trigonal Zn2PBr (space group No. 156) by PBEsol+D3(BJ) -> ΔH_f -0.25 eV/atom